{"compound": "AuBiSb", "space_group": "P213", "method": "r2SCAN+rVV10", "unscreened plasma energy of free electrons [eV]": 4.73, "lowest plasmon [eV]": 11.43, "plasmonic quality −ε1/ε2 at 633 nm": 0.34, "sunlight absorbed by an opaque piece [%]": 34, "daylight through a 10 nm film [%]": 14, "mean interband ε2 from 800 to 2500 nm": 43}